Computed values

Compound & Space group & Method & Result \\
\hline
Rb2AlNp3O12 & R-3m & r2SCAN meta-GGA & nearest neighbours (Al–O) 1.89 Å; nearest neighbours (Np–O) 1.91 Å; nearest neighbours (Rb–O) 3.21 Å \\
ordered Sr2Ga0.5Al0.5 & P4/mmm & r2SCAN meta-GGA & absorption of a small sphere in water (400 to 700 nm) 44 μm²/μm³; absorption of a small sphere in water (700 to 1350 nm) 7.3 μm²/μm³ \\
AgFeF5 & C2/c & r2SCAN+U & electrons per atom (filled shells, Ag 4d) 9.3; band centre from the valence band top (filled shells, Ag 4d) -1.98 eV; electrons per atom (filled shells, Fe 3d) 5.5; band centre from the valence band top (filled shells, Fe 3d) -5.65 eV; electrons per atom (filled shells, F 2p) 5.7; band centre from the valence band top (filled shells, F 2p) -2.86 eV \\
K6YbI8 & Fm-3m & r2SCAN+rVV10 & electrons per atom (filled shells, K 3p) 6.0; band centre from the valence band top (filled shells, K 3p) -15.85 eV; electrons per atom (filled shells, Yb 5d) 1.4; electrons per atom (filled shells, Yb 4f) 14; band centre from the valence band top (filled shells, Yb 4f) -0.02 eV; electrons per atom (filled shells, I 5p) 5.6 \\
La3Ge5 & Fdd2 & r2SCAN meta-GGA & elastic constant (C44) 41.3 GPa; elastic constant (C55) 39.7 GPa; elastic constant (C66) 30.7 GPa \\
La2Rh5Ga4 & Fmmm & r2SCAN meta-GGA & volume 19 Å³ per atom \\
Sr3PtCu & P21/m & r2SCAN meta-GGA & states at Fermi level with spin-orbit coupling 0.58 per eV per atom \\
Cs2CaPuI6 & Fm-3m & r2SCAN+rVV10 shifted to the HSE06 gap & direct absorption at 589 nm 4.7 per μm; efficiency of an ideal solar cell 0.5 μm thick by direct absorption 28.5 % \\